First-principles data

hydrogenated amorphous silicon carbonitride (SiCN:H) with 39% H (modelled as Si36N22C28H54), reaction Si-CH3 + CH3OH → Si-OCH3 + CH4 of one molecule with one Si-CH3 bond, at one 1.87 Å bond picked for a low transition state, with the attacked Si bonded to 2 N and 2 C, and the leaving C to 3 H and 1 Si at angles of 109°, 110° and 114° to the bond
functional: transition-state theory on r2SCAN+rVV10
remark: not checked against measurements; the glass is a bond-switching model; no tunnelling or back reaction
log10 prefactor (s⁻¹, incl. ZPE term, 900 °C): 13.6

a-SiCN:H (21 at.% H, Si₄₆N₃₂C₂₆H₂₈), reaction Si-C + NH3 → Si-NH2 + H-C of one molecule with one Si-C bond, attack at Si bearing 1 H and 3 C, at one 1.96 Å bond selected for a low-energy TS, leaving C attached to 4 Si with its other bonds at 87°, 99° and 117° to this one
functional: transition-state theory on r2SCAN+rVV10
remark: not checked against measurements; the glass is a bond-switching model; other bonds change too; the highest of 2 saddles; rough, as the saddle's unstable mode wasn't resolved; no tunnelling or back reaction
log10 prefactor (s⁻¹, incl. ZPE term, 25 °C): 10.2
log10 prefactor (s⁻¹, incl. ZPE term, 400 °C): 10.4
log10 prefactor (s⁻¹, incl. ZPE term, 900 °C): 10.4

amorphous organosilicate dielectric (SiCOH) averaging 0.67 methyl groups per silicon atom (simulated as Si₂₇C₁₈O₄₅H₅₄), reaction Si-CH3 + HCl → Si-Cl + CH4 of one molecule with one Si-CH3 bond, for one 1.84 Å Si–C bond selected for low transition-state energy, attacked Si coordinated by 3 O and 1 C, leaving C by 3 H and 1 Si, at 109°, 112° and 112° to the breaking bond
functional: transition-state theory on r2SCAN+rVV10
remark: not checked against measurements; the glass is a bond-switching model; no tunnelling or back reaction
log10 prefactor (s⁻¹, incl. ZPE term, 25 °C): 12.3
decadic logarithm of the rate coefficient in s⁻¹ for a molecule in the site neighbouring the bond at 400 °C: 0.3
log10 of the reaction rate per bond in s⁻¹ at 400 °C, in equilibrium with the gas at 1 bar: -4.4
log10 prefactor (s⁻¹, incl. ZPE term, 400 °C): 12.5
decadic logarithm of the rate coefficient in s⁻¹ for a molecule in the site neighbouring the bond at 900 °C: 5.5
log10 of the reaction rate per bond in s⁻¹ at 900 °C, in equilibrium with the gas at 1 bar: 0.0

non-crystalline SiOCN with 11 atom % H (represented by Si₄₀O₄₀N₁₈C₁₀H₁₄), reaction Si-O + HF → Si-F + H-O of one molecule with one Si-O bond, one typical site, d(Si–O) = 1.66 Å, ∠Si–O–Si = 120°, attacked Si coordination 2 O + 1 N + 1 C, leaving O coordination 2 Si
functional: transition-state theory on r2SCAN+rVV10
remark: not checked against measurements; the glass is a bond-switching model; the attacked bond doesn't fully break; no tunnelling or back reaction
log10 prefactor (s⁻¹, incl. ZPE term, 900 °C): 12.6

a-SiO₂ with OH:Si = 1:6 (Si₃₆O₇₅H₆ cell), reaction Si-O + HF → Si-F + H-O of one molecule with one Si-O bond, scissile bond of 1.62 Å chosen to give a low-energy product, attacked Si center 4-fold coordinated by O, departing O 2-fold by Si with a bond angle of 138°
functional: transition-state theory on r2SCAN+rVV10
remark: not checked against measurements; the glass is a bond-switching model; no tunnelling or back reaction
log10 prefactor (s⁻¹, incl. ZPE term, 25 °C): 13.3
decadic logarithm of the rate coefficient in s⁻¹ for a molecule in the site neighbouring the bond at 400 °C: 2.6
log10 of the reaction rate per bond in s⁻¹ at 400 °C, in equilibrium with the gas at 1 bar: 0.0
log10 prefactor (s⁻¹, incl. ZPE term, 400 °C): 12.5
decadic logarithm of the rate coefficient in s⁻¹ for a molecule in the site neighbouring the bond at 900 °C: 6.5
log10 of the reaction rate per bond in s⁻¹ at 900 °C, in equilibrium with the gas at 1 bar: 2.5

amorphous silicon oxycarbide with 9% C and no H (modelled as Si42C10O64), reaction Si-O + H2 → Si-H + H-O of one molecule with one Si-O bond, at one 1.61 Å bond picked as typical, with the attacked Si bonded to 4 O, and the leaving O to 2 Si at an angle of 121° to the bond
functional: transition-state theory on r2SCAN+rVV10
remark: not checked against measurements; the glass is a bond-switching model; the attacked bond doesn't fully break; no tunnelling or back reaction
log10 prefactor (s⁻¹, incl. ZPE term, 25 °C): 9.4
decadic logarithm of the rate coefficient in s⁻¹ for a molecule in the site neighbouring the bond at 400 °C: -8.3
log10 of the reaction rate per bond in s⁻¹ at 400 °C, in equilibrium with the gas at 1 bar: -10.6
log10 prefactor (s⁻¹, incl. ZPE term, 400 °C): 9.4
decadic logarithm of the rate coefficient in s⁻¹ for a molecule in the site neighbouring the bond at 900 °C: -0.9
log10 of the reaction rate per bond in s⁻¹ at 900 °C, in equilibrium with the gas at 1 bar: -3.3

a-SiC:H with 42 at.% H (modeled as Si₄₀C₄₄H₆₀), reaction Si-CH3 + HCl → Si-Cl + CH4 of one molecule with one Si-CH3 bond, at one 1.87 Å bond picked for a low transition state, with the attacked Si bonded to 1 H and 3 C, and the leaving C to 3 H and 1 Si at angles of 107°, 112° and 114° to the bond
functional: transition-state theory on r2SCAN+rVV10
remark: not checked against measurements; the glass is a bond-switching model; no tunnelling or back reaction
log10 prefactor (s⁻¹, incl. ZPE term, 900 °C): 12.8

amorphous SiO2 of low density, reaction Si-O + HF → Si-F + H-O of one molecule with one Si-O bond, at one 1.62 Å bond picked as typical, with the attacked Si bonded to 4 O, and the leaving O to 2 Si at an angle of 125° to the bond
functional: transition-state theory on r2SCAN+rVV10
remark: not checked against measurements; the glass is a bond-switching model; the attacked bond doesn't fully break; no tunnelling or back reaction
log10 prefactor (s⁻¹, incl. ZPE term, 900 °C): 13.0

a-ZrO₂, reaction Zr-O + H2O → Zr-OH + H-O of one molecule with one Zr-O bond, at a typical 2.02 Å bond making Zr–O–Zr angles of 107° and 145°, target Zr bonded to 7 O, leaving O to 3 Zr
functional: transition-state theory on r2SCAN+rVV10
remark: not checked against measurements; a learned potential made the glass; other bonds change too; includes the molecule's move from another atom, where it may react more easily; rough, as the saddle's unstable mode wasn't resolved; the attacked bond doesn't fully break; no tunnelling or back reaction
log10 prefactor (s⁻¹, incl. ZPE term, 25 °C): 12.4
log10 prefactor (s⁻¹, incl. ZPE term, 400 °C): 13.1
log10 prefactor (s⁻¹, incl. ZPE term, 900 °C): 13.5

amorphous Si2N2O, reaction Si-O + H2 → Si-H + H-O of one molecule with one Si-O bond, at one 1.68 Å bond picked for a low product, with the attacked Si bonded to 3 O and 1 N, and the leaving O to 2 Si at an angle of 89° to the bond
functional: transition-state theory on r2SCAN+rVV10
remark: not checked against measurements; a learned potential made the glass; no tunnelling or back reaction
log10 prefactor (s⁻¹, incl. ZPE term, 25 °C): 13.0
decadic logarithm of the rate coefficient in s⁻¹ for a molecule in the site neighbouring the bond at 400 °C: -2.4
log10 of the reaction rate per bond in s⁻¹ at 400 °C, in equilibrium with the gas at 1 bar: -11.2
log10 prefactor (s⁻¹, incl. ZPE term, 400 °C): 12.6
decadic logarithm of the rate coefficient in s⁻¹ for a molecule in the site neighbouring the bond at 900 °C: 3.8
log10 of the reaction rate per bond in s⁻¹ at 900 °C, in equilibrium with the gas at 1 bar: -3.6

Si₂₂C₂₂O₃₃H₆₆ supercell representing low-k OSG (SiCOH) with one terminal methyl per Si, reaction Si-O + HCl → Si-Cl + H-O of one molecule with one Si-O bond, local geometry of one 1.65 Å bond selected for low product-state energy: target Si linked to 3 O and 1 C, outgoing O to 2 Si with a bridging angle of 128°
functional: transition-state theory on r2SCAN+rVV10
remark: not checked against measurements; the glass is a bond-switching model; rough, as the saddle's unstable mode wasn't resolved; no tunnelling or back reaction
log10 prefactor (s⁻¹, incl. ZPE term, 900 °C): 11.6

BPSG with an atomic ratio B:P:Si = 3:2:14 (modeled as Si₂₈B₆P₄O₇₅), reaction P-O + H2O → P-OH + H-O of one molecule with one P-O bond, at a single typical bond 1.56 Å long, where the attacked phosphorus has 4 P–O bonds and the leaving oxygen has 1 O–P and 1 O–Si bonds 147° apart
functional: transition-state theory on r2SCAN+rVV10
remark: not checked against measurements; the glass is a bond-switching model; other bonds change too; the highest of 2 saddles; the H passes by way of another atom; includes the molecule's move from another atom, where it may react more easily; a higher saddle may lie on the way; no tunnelling or back reaction
log10 prefactor (s⁻¹, incl. ZPE term, 25 °C): 14.8
decadic logarithm of the rate coefficient in s⁻¹ for a molecule in the site neighbouring the bond at 400 °C: 0.9
log10 prefactor (s⁻¹, incl. ZPE term, 400 °C): 14.1
decadic logarithm of the rate coefficient in s⁻¹ for a molecule in the site neighbouring the bond at 900 °C: 6.3
log10 prefactor (s⁻¹, incl. ZPE term, 900 °C): 13.9

amorphous Si3N4, reaction Si-N + NH3 → Si-NH2 + H-N of one molecule with one Si-N bond, at one 1.8 Å bond picked for a low transition state, with the attacked Si bonded to 4 N, and the leaving N to 3 Si at angles of 114° and 115° to the bond
functional: transition-state theory on r2SCAN+rVV10
remark: not checked against measurements; a learned potential made the glass; other bonds change too; includes the molecule's move from another atom, where it may react more easily; the attacked bond doesn't fully break; no tunnelling or back reaction
log10 prefactor (s⁻¹, incl. ZPE term, 25 °C): 14.2
decadic logarithm of the rate coefficient in s⁻¹ for a molecule in the site neighbouring the bond at 400 °C: 1.1
log10 prefactor (s⁻¹, incl. ZPE term, 400 °C): 13.5
decadic logarithm of the rate coefficient in s⁻¹ for a molecule in the site neighbouring the bond at 900 °C: 6.2
log10 prefactor (s⁻¹, incl. ZPE term, 900 °C): 13.3

carbon-doped oxide (SiCOH) with one CH3 for every three Si (amorphous Si₃₀C₁₀O₅₅H₃₀ model), reaction Si-O + H2O → Si-OH + H-O of one molecule with one Si-O bond, scission of a representative 1.62 Å bond, with 4 O around the attacked silicon and 2 Si subtending 132° at the leaving oxygen
functional: transition-state theory on r2SCAN+rVV10
remark: not checked against measurements; the glass is a bond-switching model; no tunnelling or back reaction
log10 prefactor (s⁻¹, incl. ZPE term, 25 °C): 12.4
decadic logarithm of the rate coefficient in s⁻¹ for a molecule in the site neighbouring the bond at 400 °C: -2.6
log10 of the reaction rate per bond in s⁻¹ at 400 °C, in equilibrium with the gas at 1 bar: -6.1
log10 prefactor (s⁻¹, incl. ZPE term, 400 °C): 11.8
decadic logarithm of the rate coefficient in s⁻¹ for a molecule in the site neighbouring the bond at 900 °C: 3.3
log10 of the reaction rate per bond in s⁻¹ at 900 °C, in equilibrium with the gas at 1 bar: -1.3

amorphous Al2SiO5, reaction Al-O + H2O → Al-OH + H-O of one molecule with one Al-O bond, at one 1.92 Å bond picked for a low transition state, with the attacked Al bonded to 5 O, and the leaving O to 3 Al at angles of 124° and 127° to the bond
functional: transition-state theory on r2SCAN+rVV10
remark: not checked against measurements; a learned potential made the glass; rough, as the saddle's unstable mode wasn't resolved; a higher saddle may lie on the way; no tunnelling or back reaction
log10 prefactor (s⁻¹, incl. ZPE term, 25 °C): 14.1
log10 prefactor (s⁻¹, incl. ZPE term, 400 °C): 13.3
log10 prefactor (s⁻¹, incl. ZPE term, 900 °C): 13.0

a-Si:H with 10 at.% H (H₁₂Si₁₀₈ model), reaction Si-Si + H2O → Si-OH + H-Si of one molecule with one Si-Si bond, reaction at one typical bond 2.34 Å long, with 4 Si around the attacked silicon and 4 Si around the outgoing one, whose remaining bonds lie 106°, 106° and 109° from the reacting bond
functional: transition-state theory on r2SCAN+rVV10
remark: not checked against measurements; a learned potential made the glass; other bonds change too; the highest of 2 saddles; a higher saddle may lie on the way; no tunnelling or back reaction
log10 prefactor (s⁻¹, incl. ZPE term, 25 °C): 15.2
decadic logarithm of the rate coefficient in s⁻¹ for a molecule in the site neighbouring the bond at 400 °C: 7.1
log10 prefactor (s⁻¹, incl. ZPE term, 400 °C): 13.8
decadic logarithm of the rate coefficient in s⁻¹ for a molecule in the site neighbouring the bond at 900 °C: 9.5
log10 prefactor (s⁻¹, incl. ZPE term, 900 °C): 13.4

Si-rich hydrogenated amorphous silicon nitride (a-SiN:H, 13 at.% H, Si₅₂N₅₆H₁₆ supercell), reaction Si-Si + H2O → Si-OH + H-Si of one molecule with one Si-Si bond, at a 2.58 Å bond chosen as representative, where the Si under attack is bound to 3 N and 1 Si and the departing Si to 3 N and 1 Si, the latter's back bonds at 100°, 117° and 123° to the bond
functional: transition-state theory on r2SCAN+rVV10
remark: not checked against measurements; the glass is a bond-switching model; other bonds change too; the highest of 2 saddles; no tunnelling or back reaction
log10 prefactor (s⁻¹, incl. ZPE term, 900 °C): 13.9

a-HfO₂, reaction Hf-O + CH3OH → Hf-OCH3 + H-O of one molecule with one Hf-O bond, one typical site with d(Hf–O) = 2.17 Å, CN(attacked Hf) = 7 O, CN(leaving O) = 4 Hf, ∠Hf–O–Hf = 101°, 106° and 130° to this bond
functional: transition-state theory on r2SCAN+rVV10
remark: not checked against measurements; a learned potential made the glass; other bonds change too; the attacked bond doesn't fully break; a higher saddle may lie on the way; no tunnelling or back reaction
log10 prefactor (s⁻¹, incl. ZPE term, 25 °C): 14.4
log10 prefactor (s⁻¹, incl. ZPE term, 400 °C): 13.8
log10 prefactor (s⁻¹, incl. ZPE term, 900 °C): 13.7

amorphous CaMgSi2O6, reaction Ca-O + H2O → Ca-OH + H-O of one molecule with one Ca-O bond, at one 2.45 Å bond picked for a low transition state and for a low product, with the attacked Ca bonded to 5 O, and the leaving O to 1 Si, 1 Mg and 1 Ca at angles of 98° and 137° to the bond
functional: transition-state theory on r2SCAN+rVV10
remark: not checked against measurements; a learned potential made the glass; other bonds change too; rough, as the saddle's unstable mode wasn't resolved; no tunnelling or back reaction
log10 prefactor (s⁻¹, incl. ZPE term, 25 °C): 13.1
log10 prefactor (s⁻¹, incl. ZPE term, 400 °C): 12.9
log10 prefactor (s⁻¹, incl. ZPE term, 900 °C): 12.9

a-HfSiO₄, reaction Si-O + H2O → Si-OH + H-O of one molecule with one Si-O bond, scission of a representative 1.62 Å bond, with 4 O around the attacked silicon and 2 Si subtending 140° at the leaving oxygen
functional: transition-state theory on r2SCAN+rVV10
remark: not checked against measurements; a learned potential made the glass; other bonds change too; the highest of 2 saddles; includes the molecule's move from another atom, where it may react more easily; rough, as the saddle's unstable mode wasn't resolved; no tunnelling or back reaction
log10 prefactor (s⁻¹, incl. ZPE term, 25 °C): 12.5
log10 prefactor (s⁻¹, incl. ZPE term, 400 °C): 12.3
log10 prefactor (s⁻¹, incl. ZPE term, 900 °C): 12.3

P-doped silica glass (PSG, atomic P/Si = 1/8, Si₃₂P₄O₇₄ supercell), reaction P-O + HCl → P-Cl + H-O of one molecule with one P-O bond, at a single typical bond 1.57 Å long, where the attacked phosphorus has 4 P–O bonds and the leaving oxygen has 1 O–P and 1 O–Si bonds 122° apart
functional: transition-state theory on r2SCAN+rVV10
remark: not checked against measurements; the glass is a bond-switching model; no tunnelling or back reaction
log10 prefactor (s⁻¹, incl. ZPE term, 25 °C): 11.2
decadic logarithm of the rate coefficient in s⁻¹ for a molecule in the site neighbouring the bond at 400 °C: -8.1
log10 of the reaction rate per bond in s⁻¹ at 400 °C, in equilibrium with the gas at 1 bar: -11.4
log10 prefactor (s⁻¹, incl. ZPE term, 400 °C): 11.5
decadic logarithm of the rate coefficient in s⁻¹ for a molecule in the site neighbouring the bond at 900 °C: 0.4
log10 of the reaction rate per bond in s⁻¹ at 900 °C, in equilibrium with the gas at 1 bar: -4.2

amorphous SrTiO3, reaction Sr-O + H2O → Sr-OH + H-O of one molecule with one Sr-O bond, at one 2.59 Å bond picked as typical, with the attacked Sr bonded to 7 O, and the leaving O to 1 Ti and 3 Sr at angles of 106°, 110° and 118° to the bond
functional: transition-state theory on r2SCAN+rVV10
remark: not checked against measurements; a learned potential made the glass; other bonds change too; the attacked bond doesn't fully break; no tunnelling or back reaction
log10 prefactor (s⁻¹, incl. ZPE term, 25 °C): 14.3
log10 prefactor (s⁻¹, incl. ZPE term, 400 °C): 13.4
log10 prefactor (s⁻¹, incl. ZPE term, 900 °C): 13.1